## holmium monobismuthide in Fm-3m
r2SCAN+rVV10 results
lightness in the CIE L*a*b* color space: 70
CIE a*: 0.00
yellowness (b*): 0.00
chroma C*: 0.00

## C9H13N4NdO9 in P-1
r2SCAN+rVV10 results
nearest-neighbour O–H distance: 0.96 Å
nearest-neighbour C–H distance: 1.08 Å
nearest-neighbour C–O distance: 1.26 Å
first-neighbor distance r(N–N): 1.31 Å
nearest-neighbour C–N distance: 1.34 Å
first-neighbor distance r(C–C): 1.39 Å

## Bi6Al2Ca5 in Pbam
r2SCAN+rVV10 results
Al-site Vzz: 1.24 ×10²¹ V/m²
(Vxx − Vyy)/Vzz at the Al site: 0.05
Al quadrupolar coupling magnitude: 4.39 MHz
highest pure quadrupole resonance frequency of aluminum: 1.32 MHz

## Ag3Au5 in Pmm2
DFT (r2SCAN) results
E_f: -0.06 eV atom⁻¹

## Bi14Rh3 in Fddd
r2SCAN+rVV10 results
nearest-neighbour Rh–Bi distance: 2.83 Å
first-neighbor distance r(Bi–Bi): 3.15 Å

## K3NaS2O6 in P-3m1
r2SCAN shifted to the HSE06 gap results
n(E ⊥ c) at 589 nm: 1.63
index of refraction along c at a wavelength of 589 nm: 1.56

## IrTe7Cl7 in P-1
r2SCAN+rVV10 results
mean Ir Bader volume: 19.9 Å³
mean Te Bader volume: 27.8 Å³
mean Cl Bader volume: 29.5 Å³

## Sn3La5Br in P63/mcm
DFT (r2SCAN) results
number of electrons in occupied 5d states per La atom: 2.0
normalized first moment of the occupied La 5d projected density of states about EF: -1.79 eV
number of electrons in occupied 4f states per La atom: 0.1
normalized first moment of the occupied La 4f projected density of states about EF: -1.26 eV
number of electrons in occupied 5s states per Sn atom: 1.4
normalized first moment of the occupied Sn 5s projected density of states about EF: -6.85 eV

## NaLi2SiF8 in P2/m
DFT (r2SCAN) results
net spin moment: 0.08 μB/atom

## CoTe6O13 in P-1
r2SCAN+U results
effective electron mass at 24° to the a* axis: 3.5 m0
electron effective mass me* at 15° to [01−1]: 5.0 m0
electron effective mass me* at 15° to [111]: 6.8 m0

## Sr2Pd4InAs3 in P-4m2
DFT (r2SCAN) results
Sr 4d PDOS at EF (states/eV/Sr atom): 0.41
Pd 4d PDOS at EF (states/eV/Pd atom): 0.42
In 5s PDOS at EF (states/eV/In atom): 0.099
In 5p PDOS at EF (states/eV/In atom): 0.45
As 4s PDOS at EF (states/eV/As atom): 0.050
As 4p PDOS at EF (states/eV/As atom): 0.61

## Al4Ga2PdLa in P4/mmm
DFT (r2SCAN) results
C11: 182 GPa
C12: 37.2 GPa
C13: 65.3 GPa
C33: 162 GPa
C44: 65.8 GPa
C66: 49.7 GPa

## Cu3AgO4 in P42/m
r2SCAN shifted to the HSE06 gap results
zero-frequency electronic refractive index: 3.19
electronic part of the relative permittivity (εel): 10.2
refractive index at 589 nm: 3.24
Δn(λ → ∞): 0.195
birefringence Δn at 589 nm: 0.345
absorption threshold for vertical transitions at α = 1 μm⁻¹: 1.70 eV

## InCrO4F in C2/m
DFT (r2SCAN) results
In-site Vzz: 2.76 ×10²¹ V/m²
(Vxx − Vyy)/Vzz at the In site: 0.31
In quadrupolar coupling magnitude: 51.5 MHz
highest pure quadrupole resonance frequency of indium: 8.52 MHz
Cr-site Vzz: -1.03 ×10²¹ V/m²
(Vxx − Vyy)/Vzz at the Cr site: 0.31

## Al6Pt3La in P21/m
DFT (r2SCAN) results
mean La Bader volume: 22.9 Å³
mean Pt Bader volume: 35.9 Å³
mean Al Bader volume: 8.6 Å³

## K3TlS2O8 in P-3m1
DFT (r2SCAN) results
avg. Bader charge (K): 0.89 e
avg. Bader charge (Tl): 0.84 e
avg. Bader charge (S): 4.04 e
avg. Bader charge (O): -1.45 e

## LaMg2Cu2Ge2 in R-3m
DFT (r2SCAN) results
mean La Bader volume: 23.1 Å³
mean Mg Bader volume: 6.5 Å³
mean Cu Bader volume: 19.4 Å³
mean Ge Bader volume: 28.6 Å³

## Ti4GeN3 in P63/mmc
DFT (r2SCAN) results
shear modulus G: 140 GPa
modulus of elasticity: 347 GPa
ν: 0.24
calculated density: 5.73 g/cm3
bulk modulus B: 225 GPa
elastic anisotropy (universal index): 0.05

## MgAs2Te4 in R-3m
r2SCAN+rVV10 results
in-plane electron effective mass m*ab: 0.19 m0
effective electron mass in the c direction: 0.31 m0

## Ti4TaFe5 in P4/mmm
DFT (r2SCAN) results
mean Ti Bader volume: 9.6 Å³
mean Ta Bader volume: 14.2 Å³
mean Fe Bader volume: 15.7 Å³

## Rb2AuAs in Cmcm
r2SCAN+rVV10 results
effective electron mass in the c direction: 0.19 m0
electron effective mass along a: 0.56 m0
electron mass parallel to the b-axis: 0.75 m0

## SnAl4Se7 in Pmn21
r2SCAN+rVV10 results
energy above the ground-state hull: 19 meV per atom
cohesive energy: 4.01 eV atom⁻¹
calculated density: 4.05 g/cm3
ΔHf (incl. SOC): -0.894 eV atom⁻¹

## Ga3PdCa3 in C2/m
DFT (r2SCAN) results
unscreened free-carrier plasma energy ħω_p: 2.73 eV
lowest principal unscreened plasma frequency: 1.99 eV
lowest plasmon energy: 12.25 eV
localized surface plasmon resonance quality factor −ε1/ε2 at 633 nm: 0.54
αs (opaque sample): 39 %
luminous transmittance of a 10 nm thick film: 34 %

## Cu2CaSrO4 in I4/mmm
DFT (r2SCAN) results
bulk modulus K: 130 GPa

## RuLi5O5 in C2/m
DFT (r2SCAN) results
electron mass parallel to the b-axis: 1.3 m0
effective mass of electrons at an angle of 2° to the crystallographic a axis: 8.6 m0
electron effective mass at 2° from the normal to the ab plane: 49 m0

## chromium tritelluride in P-1
r2SCAN+rVV10 results
volume per atom: 29.2 Å³/atom

## CrBa2S4 in Pnma
r2SCAN+rVV10 results
CBM effective mass: 1.30 m0

## ZnAu3Ca3 in C2/m
DFT (r2SCAN) results
Ca 3d PDOS at EF (states/eV/Ca atom): 0.45
Au 5d PDOS at EF (states/eV/Au atom): 0.040
Zn 3d PDOS at EF (states/eV/Zn atom): 0.005

## KInSbH in R3m
r2SCAN+rVV10 results
electron density-of-states effective mass: 0.14 m0
300 K effective density of conduction-band states NC: 1.2e+18 per cm³
energy separation between the two lowest conduction bands: 2.10 eV
hole effective mass mh*: 0.45 m0
density of states effective mass of holes: 2.1 m0
effective density of states in the valence band at 300 K: 7.9e+19 per cm³

## C16H20CuMo6N6O22 in P-1
r2SCAN+rVV10 results
C45: -7.7 GPa
C46: 9.0 GPa
C56: -4.5 GPa

## Ag2PdBa3 in Pnma
DFT (r2SCAN) results
Pd-site Vzz: 6.67 ×10²¹ V/m²
(Vxx − Vyy)/Vzz at the Pd site: 0.30
Pd quadrupolar coupling magnitude: 106 MHz
highest pure quadrupole resonance frequency of palladium: 31.4 MHz

## PuNaFr2I6 in Fm-3m
r2SCAN+U results
nearest-neighbour Pu–I distance: 3.09 Å
nearest-neighbour Na–I distance: 3.13 Å
nearest-neighbour Fr–I distance: 4.39 Å